rigid-ion Morse (force field) gives high quartz (silica) a relative total energy (C2/c phase taken as zero) of -33.77 meV per atom.